Calculated properties

At the r2SCAN shifted to the HSE06 gap level, monoclinic TlIF4 (C2/c) shows a refractive index nb at 589 nm of 1.71, a refractive index at 589 nm at 6° to the c axis of 1.71 and an index of refraction at 589 nm approximately perpendicular to the bc-plane of 1.87.

At the r2SCAN shifted to the HSE06 gap level, orthorhombic SrNb2O6 (Pbam) shows a refractive index na at 589 nm of 2.11, a refractive index nb at 589 nm of 2.17 and a refractive index along the c axis at 589 nm of 2.28.

According to r2SCAN shifted to the HSE06 gap, Rb2BaNb2O7 (C2/m) has an index of refraction at 589 nm approximately perpendicular to the bc-plane of 2.07, a refractive index nb at 589 nm of 2.09 and a refractive index at 589 nm at 6° to the c axis of 2.14.

According to r2SCAN+rVV10 shifted to the HSE06 gap, C8H8N18O8 (P-1) has an index of refraction at 40° to the b-axis for a wavelength of 589 nm of 1.45, a n(589 nm) at 35° from the a axis of 2.05 and a refractive index at 589 nm at 19° to the c axis of 2.18.

At the r2SCAN+rVV10 shifted to the HSE06 gap level, monoclinic C14H14N2O6Sn (C2/c) shows a refractive index at 589 nm at 39° to the c axis of 1.57, a n(589 nm) at 20° from the a axis of 1.92 and a refractive index nb at 589 nm of 1.96.

According to r2SCAN+U shifted to the HSE06 gap, orthorhombic Ce4O3Cl4 (Pmm2) has a refractive index na at 589 nm of 2.42, a refractive index nb at 589 nm of 2.36 and a refractive index along the c axis at 589 nm of 2.16.

According to r2SCAN shifted to the HSE06 gap, Sr2BiScO6 (P21/c) has a refractive index at 589 nm at 23° to the c axis of 2.07, a refractive index nb at 589 nm of 2.08 and a n(589 nm) at 12° from the a axis of 2.08.

At the r2SCAN+rVV10 shifted to the HSE06 gap level, C8H6CrO4 (P-1) shows an index of refraction at 33° to the b-axis for a wavelength of 589 nm of 1.94, a n(589 nm) at 29° from the a axis of 1.95 and a refractive index at 589 nm at 48° to the c axis of 2.02.

According to r2SCAN+rVV10 shifted to the HSE06 gap, triclinic C16H12ClFO2S (P-1) has a n(589 nm) at 22° from the a axis of 1.61, an index of refraction at 25° to the b-axis for a wavelength of 589 nm of 1.96 and a refractive index at 589 nm at 24° to the c axis of 2.34.

At the r2SCAN shifted to the HSE06 gap level, tetragonal Li2(BF4)F (I4_1/amd) shows an ordinary refractive index at 589 nm of 1.35 and a refractive index along the c axis at 589 nm of 1.34.

At the r2SCAN shifted to the HSE06 gap level, TlAcNb2O7 (P4/mmm) shows an ordinary refractive index at 589 nm of 2.16 and a refractive index along the c axis at 589 nm of 2.21.

At the r2SCAN shifted to the HSE06 gap level, SrZn2As2 (I4/mmm) shows an ordinary refractive index at 589 nm of 3.78 and a refractive index along the c axis at 589 nm of 4.24.